Computed values

compound  space group  method  result
PbMgNiF6  P-31c  r²SCAN+U  energy above hull (E_hull) 22 meV/atom; density ρ 5.31 g/cm3; formation energy per atom including spin-orbit coupling -2.849 eV per atom
orthorhombic LaYRhGa  Amm2, No. 38  r²SCAN  formation energy from the elements -0.74 eV per atom